- TiHf₂Si₄SbSe (Amm2): r2SCAN formation energy from the elements -0.71 eV/atom
- HgPdMn (001) (I4mm): r2SCAN specific surface energy 1.10 J m⁻²
- MoKN₂ (C2/c): r2SCAN+rVV10 maximum on-site magnetic moment 0.23 μ_B, magnetic polarization J 0.00 T, E(lowest non-FM order) − E(FM) -20 meV per magnetic atom
- Ca2Sb2O7 (Imma): r2SCAN self-trapping energy EST of a hole 0.66 eV, hole polaron level depth (ε_pol − E_VBM) 1.93 eV
- Bi₃O₄I (P4/mmm): r2SCAN+rVV10 shear elastic modulus 39 GPa, Young modulus 98 GPa
- AlCuP₂Se₆ (R3): the RPA on parting layers (on PBEsol's orbitals, with r2SCAN+D4's spacing and relaxation) exfoliation energy in the random phase approximation 15.8 meV/Å^2
- Ag₁₄Li₃IBr₁₈ (Cm): a fit to the RPA's screening (on r2SCAN's bands) screening wave vector 1.19 Å⁻¹
- Sr₃GeO₅ (Pa3̄): r2SCAN+rVV10 average volume per atom 15.2 A^3/atom
- BaCs₃SiAsS₃ (P1): HSE06+D3 formation energy from the elements -1.27 eV/atom
- Zn₃Tl₂F₈ (C2/m): HSE06 calculated Eg^dir 5.28 eV
- Ti₁₅MgGd₁₅SiO₄₈ (P1): r2SCAN+U B0 184 GPa
- Ca₃GeO₅ (P4/ncc): HSE06 calculated band gap 4.91 eV